DFT results

Ta3ZrB4 (Pmm2, orthorhombic) | PBEsol | energy of formation: -0.8 eV per atom
ordered PdAl0.5Ga0.5 (P4/mmm, tetragonal) | r²SCAN | energy of formation: -0.7 eV per atom
AlZn2AgS2O2 (Fmm2, orthorhombic) | r2SCAN+D4 | energy of formation: -1.4 eV per atom
CuRu3Ti4 (Pmmm, orthorhombic) | r2SCAN+D3(BJ)-ATM+SOC | energy of formation: -0.6 eV per atom
Hf2CSb (R-3m, rhombohedral) | LDA | energy of formation: -0.8 eV per atom
ZnLiPd6Pt4 (I4/mmm, tetragonal) | r2SCAN+rVV10 | energy of formation: -0.2 eV per atom
Pd2ZrO6 (P-31m, trigonal) | vdW-DF-cx | energy of formation: -1.5 eV per atom
Pb4SnS2Te3 (Cm, monoclinic) | optB86b-vdW | energy of formation: -0.5 eV per atom
Ga6CuZn2Ti3 (C2/m, monoclinic) | r2SCAN+D3(BJ)-ATM | energy of formation: -0.4 eV per atom
BiSnCaBa (Pmmm, orthorhombic) | PET-OMAD-S (machine-learned potential) | energy of formation: -0.7 eV per atom
Ca2NF (R-3m, rhombohedral) | LDA | energy of formation: -2.4 eV per atom
Cu2NiBa (R3m, rhombohedral) | PET-OMat-S (machine-learned potential) | energy of formation: 0.0 eV per atom